rev-vdW-DF2 run on Au3SI (R3m) finished: total magnetic moment per atom = 0.00 μB per atom
r2SCAN run on Mn2PtO6 (C2/m) finished: heat of formation = -1.53 eV atom⁻¹
r2SCAN+rVV10 run on TlGdBr6 (F222) finished: heat of formation = -1.27 eV atom⁻¹
r2SCAN run on Li2Mn4CdP4 (P-4m2) finished: V/N = 18.1 Å^3/atom